Simulation summary

| Formula | Symmetry | Case | Functional | Result |
|---|---|---|---|---|
| hexagonal nickel dioxide (NiO2) | P6_3mc | - | PBEsol+DMFT | maximum dynamically screened moment of a d shell in the paramagnetic state 0.024 μB; largest unscreened (instantaneous) d-shell local moment 1.190 μB |
| orthorhombic SnNi2Sb | Pmmn | - | PBEsol+DMFT | maximum dynamically screened moment of a d shell in the paramagnetic state 0.065 μB; largest unscreened (instantaneous) d-shell local moment 0.965 μB |
| tetragonal AgCrY2C | P4/mmm | neutral yttrium monovacancy, 30-site supercell | PBEsol+DMFT | maximum dynamically screened moment of a d shell in the paramagnetic state 2.840 μB; largest unscreened (instantaneous) d-shell local moment 3.198 μB |
| tetragonal RhFeSe2 | P-4m2 | - | PBEsol+DMFT | maximum dynamically screened moment of a d shell in the paramagnetic state 0.758 μB; largest unscreened (instantaneous) d-shell local moment 2.101 μB |
| tetragonal Fe2LaKO6 | P4/mmm | neutral oxygen monovacancy (site 2 of 3), 40-site supercell | PBEsol+DMFT | maximum dynamically screened moment of a d shell in the paramagnetic state 4.091 μB; largest unscreened (instantaneous) d-shell local moment 4.205 μB |
| tetragonal Rh4Ir5 | I4/mmm | - | PBEsol+DMFT | maximum dynamically screened moment of a d shell in the paramagnetic state 0.082 μB; largest unscreened (instantaneous) d-shell local moment 1.288 μB; mass enhancement factor 1.071 |
| (100) tetragonal CoRh2Fe surface | I-4m2 | 5.5 Å thick layer | PBEsol+DMFT | maximum dynamically screened moment of a d shell in the paramagnetic state 2.737 μB; largest unscreened (instantaneous) d-shell local moment 2.908 μB |
| (10-10) trigonal AgCo surface | P-3m1 | 7.0 Å thick layer | PBEsol+DMFT | maximum dynamically screened moment of a d shell in the paramagnetic state 1.576 μB; largest unscreened (instantaneous) d-shell local moment 1.858 μB; mass enhancement factor 4.096 |
| (100) tetragonal CuAuPtTi surface | I-4m2 | 5.8 Å thick layer | PBEsol+DMFT | maximum dynamically screened moment of a d shell in the paramagnetic state 0.352 μB; largest unscreened (instantaneous) d-shell local moment 1.636 μB; mass enhancement factor 1.214 |
| Sc4ZrTi3Co8 | Pm-3m | - | PBEsol+DMFT | maximum dynamically screened moment of a d shell in the paramagnetic state 0.314 μB; largest unscreened (instantaneous) d-shell local moment 1.618 μB; mass enhancement factor 1.523 |
| tetragonal NiPtCa2N | P4/mmm | neutral antisite calcium on the platinum sublattice, 30-site supercell | PBEsol+DMFT | maximum dynamically screened moment of a d shell in the paramagnetic state 0.153 μB; largest unscreened (instantaneous) d-shell local moment 0.928 μB |
| cubic SnFeNb6 | Pm-3 | antimony at the tin position, substitution level 1/4 | PBEsol+DMFT | maximum dynamically screened moment of a d shell in the paramagnetic state 0.991 μB; largest unscreened (instantaneous) d-shell local moment 2.150 μB |
| A-site-ordered perovskite V4Mn3CaO12 | - | - | PBEsol+DMFT | maximum dynamically screened moment of a d shell in the paramagnetic state 3.957 μB; largest unscreened (instantaneous) d-shell local moment 4.027 μB |
| hexagonal Mn2Ge | P6_3/mmc | - | PBEsol+DMFT | maximum dynamically screened moment of a d shell in the paramagnetic state 3.255 μB; largest unscreened (instantaneous) d-shell local moment 3.473 μB |
| Co3Se4 | C2/m | - | PBEsol+DMFT | maximum dynamically screened moment of a d shell in the paramagnetic state 0.904 μB; largest unscreened (instantaneous) d-shell local moment 1.608 μB; mass enhancement factor 1.956 |
| BiTaO4 | P-1 | Ni substituting for Ta (site 1 of 2), 1 in 4 | PBEsol+DMFT | maximum dynamically screened moment of a d shell in the paramagnetic state 0.106 μB; largest unscreened (instantaneous) d-shell local moment 1.210 μB |